ZrPdTe4 in No. 164 / DFT-LDA / N(E) within ~0.4 eV of EF 0.468 states/eV per atom
RbLiRhF6 in No. 149, (11-20) surface, 5.3-Å-thick slab / r2SCAN meta-GGA / theoretical band gap Eg 0.51 eV
Sc2Sb in No. 129, (101) surface, 11.0-Å-thick slab / HSE06 hybrid DFT / N(E) within ~0.2 eV of EF 0.754 states/eV per atom
PbSn2SSe2 in I4/mmm, (110) surface, 5.9 Å film / DFT (PBEsol) / specific surface energy 0.17 J/m^2
Ti3Au4Al in No. 139, (100) surface, 4.4-Å-thick slab / PBEsol+DMFT / largest lasting magnetic moment of any d shell in the paramagnetic regime 0.937 Bohr magnetons / largest unscreened (instantaneous) d-shell local moment 1.839 Bohr magnetons / quasiparticle mass enhancement 1/Z 1.895
Mg3CdSn2O8 in Pm / WC (remark: doubtful: it includes the strain energy of another functional's geometry) / excess enthalpy over a mechanical mixture of Pbam Cd2SnO4 and Pbam Mg2SnO4 19.72 meV per atom
RbLiPdF6 in No. 149, (11-20) surface, 7.9-Å-thick slab / DFT (PBEsol) / CBM depth below vacuum 7.37 eV
CdO, (10-10)-oriented film, ca. 13 Å thick, outermost oxygen exchanged for sulfur / TASK / theoretical band gap Eg 0.22 eV